First-principles data

1. Ti4Pt2Si3Ge in Amm2: rev-vdW-DF2 (remark: doubtful: it includes the strain energy of another functional's geometry) energy of mixing ΔE_mix (reference states: Ti2PtSi2 and Ti2PtGe2, both in space group P4/mbm) 2.664 meV atom⁻¹